LC-ωPBE-D3(BJ)/SMD//B3LYP-D4 with no outer waters gives the aqueous complexation reaction [Co(H$_{2}$O)$_{6}$]3+ + C$_{3}$H$_{4}$N$_{2}$ = [Co(C$_{3}$H$_{4}$N$_{2}$)(H$_{2}$O)$_{5}$]3+ + H$_{2}$O (ligand, in any protonation state: pyrazole) (remark: the same calculation in ωB97M-V/SMD missed its lab check; the method's mean absolute error on like measurements is 8.8 log units) a log10 of the association constant at 25 °C of 9.0.